Simulation summary

compound & space group & theory & result \\
\hline
trigonal La$_3$In$_2$Ga & #164 & r2SCAN & average interband contribution to Im(ε) in the 800–2500 nm range 39 \\
K2Nd2PaSe6 & C2/m & r2SCAN+rVV10 & K 3p PDOS per atom integrated over occupied states 6.0; centre of gravity of the occupied K 3p states with respect to the top of the valence band -14.59 eV; Nd 5d PDOS per atom integrated over occupied states 1.8; Pa 6d PDOS per atom integrated over occupied states 2.4; Pa 5f PDOS per atom integrated over occupied states 1.8; centre of gravity of the occupied Pa 5f states with respect to the top of the valence band -1.05 eV \\
tetragonal Ba$_2$Cu$_4$BiSb$_3$ & #115 & r2SCAN & R(450 nm) 49 %; R(550 nm) 42 %; R(633 nm) 36 %; R(650 nm) 35 % \\
rhombohedral Cs$_2$PbV$_2$O$_7$ & #166 & r2SCAN & in-plane (ab) hole effective mass 8.4 m_e \\
monoclinic C$_4$H$_8$MnN$_2$O$_6$ & #15 & r2SCAN+U+rVV10 & energy above the convex hull 125 meV per atom; density 1.91 g cm⁻³ \\
tetragonal Zr$_2$Pt$_2$Cu$_2$InAl & #115 & r2SCAN & Cu–Al nearest-neighbor distance 2.72 Å; Zr–Cu nearest-neighbor distance 2.72 Å; Zr–Pt nearest-neighbor distance 2.72 Å; Pt–In nearest-neighbor distance 2.85 Å \\
C10H18Cl4CoN2O2 & P-1 & r2SCAN+rVV10 & electron m* at 5° relative to the a axis 26 m_e; effective electron mass along a direction 4° from [010] 48 m_e \\
CoPt3O8 & R-3m & r2SCAN+rVV10 shifted to the HSE06 gap & ordinary refractive index at 589 nm 4.36; refractive index along the c axis at 589 nm 2.36 \\